First-principles data

Within DFT-PBEsol, W substituting for U in LiCaUF8 (I-4) (1 in 4) (remark: doubtful) is found to have a net spin moment of the cell of 4 μB.